Computed values

Q: What does r2SCAN+D4 give for TiYSi (space group P4/nmm) (spin-paired calculation)?
A: The D_calc is 4.46 g/cm^3 and the N(E_F) is 0.97 per eV per atom.

Task: estimate the r2SCAN+U result for MnPdF4 (space group P-421m).
Answer: D_calc 4.83 g/cm^3 and energy relative to competing phases 18 meV per atom

Q: What does DFT-r2SCAN give for MnPaSi2 (space group P21/m)?
A: The D_calc is 8.67 g/cm^3, the cohesive energy E_c is 5.24 eV per atom and the N(E_F) is 0.45 per eV per atom.

Task: estimate the optB86b-vdW result for BiCuO2 (space group P21/m).
Answer: D_calc 7.79 g/cm^3 and energy relative to competing phases 25 meV per atom

Q: What does DFT-r2SCAN give for Li5ScS4 (space group P2221) (no spin)?
A: The D_calc is 1.87 g/cm^3 and the cohesive energy E_c is 3.99 eV per atom.

Task: estimate the r2SCAN+rVV10 result for Zr2PSe2 (space group R-3m).
Answer: D_calc 5.50 g/cm^3, energy relative to competing phases 5 meV per atom, cohesive energy E_c 5.75 eV per atom and N(E_F) 0.30 per eV per atom

Task: estimate the DFT-PBE result for Fe2Ti4SiP2 (space group Amm2).
Answer: D_calc 5.40 g/cm^3, energy relative to competing phases 48 meV per atom, cohesive energy E_c 5.65 eV per atom and N(E_F) 0.72 per eV per atom

Task: estimate the r2SCAN+rVV10 result for In2Ag2GeSe6 (space group Cc).
Answer: D_calc 5.75 g/cm^3, energy relative to competing phases 7 meV per atom and cohesive energy E_c 3.35 eV per atom